Within DSH, the F_O defect (4-fold site) in ScHf2NbO8 (C2) (1 out of 16) (remark: doubtful: the result may have an error that comes from the set-up or the analysis) is found to have a largest spin moment on one atom of 0.572 μB.
a (100)-oriented Sr2Sb2Te surface (I4/mmm) (8.6-Å-thick slab) was studied in HSE, where its ionization energy equals 4.58 eV.